1. surface reaction TaF<sub>2</sub>* + H* → TaF* + HF* on the Al-terminated Al<sub>3</sub>Ta(110) surface: rev-vdW-DF2 (remark: the saddle is only one stage's, and another may be higher; DFT didn't follow the whole path) Ta-F separation at the saddle point for the dissociating bond 2.17 Å, d<sub>TS</sub>(F-H), forming bond 1.19 Å, magnitude of the TS imaginary frequency with the slab atoms held fixed 1049 cm-1, total net Bader charge of the adsorbed species in the TS geometry -0.77 e, ΔE<sub>ZPE</sub>‡ for the forward reaction -0.09 eV
2. elementary step TaF<sub>5</sub>* + SiCl<sub>3</sub>* → TaF<sub>4</sub>* + SiCl<sub>3</sub>F* on Si-terminated TaSi<sub>2</sub>(10-12): rev-vdW-DF2 (remark: further bonds break past the saddle) Ta-F separation at the saddle point for the dissociating bond 2.20 Å, d<sub>TS</sub>(F-Si), forming bond 1.80 Å, magnitude of the TS imaginary frequency with the slab atoms held fixed 17 cm-1, total net Bader charge of the adsorbed species in the TS geometry -0.78 e, ΔE<sub>ZPE</sub>‡ for the forward reaction -0.01 eV
3. surface reaction Ta(NH<sub>2</sub>)F<sub>3</sub>(a) → Ta(NH<sub>2</sub>)F<sub>2</sub>(a) + F(a) on the N termination of ε-TaN(10-11): rev-vdW-DF2 Ta-F separation at the saddle point for the dissociating bond 3.03 Å, magnitude of the TS imaginary frequency with the slab atoms held fixed 60 cm-1, total net Bader charge of the adsorbed species in the TS geometry -0.63 e, ΔE<sub>ZPE</sub>‡ for the forward reaction -0.03 eV